r²SCAN gives an interstitial I atom in Ni3Al (trinickel aluminide) (Pm-3m) (another low site, I takes a site of Al and pushes that atom out, I next to 11 Ni, one Al atom moved from its own site to a site of Ni, host Ni displaced off the lattice sites, 0.32 Å from the nearest ideal Al site) (remark: run without spin, though r2SCAN would give the crystal moments) a Bader charge of I of 0.07 e and a Bader volume of I of 16.7 Å³.
r2SCAN+rVV10 predicts that Bi adatom on free-standing 1L 1H-MoTe2 with one top-face Te atom exchanged for O (adsorbed from above, 63-atom sheet supercell) has a highest filled level relative to the vacuum (on the atom's side) of -5.09 eV and a lowest empty level relative to the vacuum (on the atom's side) of -4.00 eV.
r2SCAN+rVV10 gives a freestanding (0001)-oriented film of wurtzite AlN (P63mc, 7 cation layers thick) (2 × 2, OH⁻ and H⁺ adsorbed on the positive and negative faces respectively, 3 of each per cell, 1 Sc for Al per 33 Å² cell in the middle layers) (remark: not checked against measurements; sensitive to the arrangement of H; the k-mesh can miss a band edge) an ionisation energy (polarization's positive face) of 5.38 eV, an ionisation energy (polarization's negative face) of 3.58 eV, an electron affinity (polarization's positive face) of 2.59 eV, an electron affinity (polarization's negative face) of 0.78 eV and a calculated band gap (counting any surface states) of 2.79 eV.
rev-vdW-DF2 predicts that an ordered monolayer of the alkene C9H10 (Si-H* + R-CH=CH2 → Si-CH2CH2R*, R = benzyl) on hydrogen-terminated silicon (111) surface with a single hydrogen atom on every outermost silicon atom (Γ = 3.91 molecules nm⁻², 2/cell) (remark: this kind of calculation missed its lab check; such tilts were far too large) has a mean tilt of the tails from the surface normal of 54 degrees.